Sc2Mn2Ga2C [C2/m], (100) surface, 13.0 Å film by GAM → density of states N(E) averaged over approximately EF ± 0.2 eV 0.837 states/eV per atom, spin polarisation in the vicinity of the Fermi level -18.32 %, largest atomic spin magnetic moment 4.007 μB
V₉Te₅Se₃ [P1, #1] by LDA (remark: doubtful: it includes the strain energy of another functional's geometry) → formation energy referenced to the P1 phases of V₉Se₈ and V₉Te₈ 28.66 meV per atom
Ag₂AuMg₃ [P3̄m1, #164], neutral Ag on the Au site (AgAu), 36-atom supercell by HSE06 (remark: doubtful) → density of states N(E) averaged over approximately EF ± 0.4 eV 0.233 states/eV per atom
Ga₂MnS₂Se₂ [P1, #1], In substitutional on Ga (InGa) (site 2 of 2), 1-in-10 replacement by HSE06 → calculated largest Eg near the Fermi energy 2.715 eV, calculated occupied-unoccupied gap 2.715 eV, net spin magnetisation per cell 25 μB, largest atomic spin magnetic moment 4.499 μB